Ca2GaNbO6 (R3, no. 146), non-spin-polarized by r2SCAN → mean atomic volume 11.6 Å3/atom
YOBr (P4/nmm, no. 129) by GW (G₀W₀@r2SCAN) → calculated band gap 6.78 eV
PdPb (P6_3/mmc, no. 194) by r2SCAN → net magnetization 0.00 μ_B/atom
InGaS2 (Pmn21) by r2SCAN+rVV10 → mass density 4.70 g/cm^3, energy above the convex hull of competing phases 47 meV per atom, cohesive energy (E_coh) 3.65 eV/atom